Simulation summary

α-tetrathiafulvalene (C6H4S4), at 2 GPa
functional: r2SCAN+D3(BJ)
longest center-to-vertex distance in the C coordination polyhedron: 1.349 Å
ΔV/V_0: -10.28 %

MnNi6In (P4/mmm), on the lattice of MnPd6In
functional: GGA-PBEsol
magnetic moment: 0.76 μ_B/atom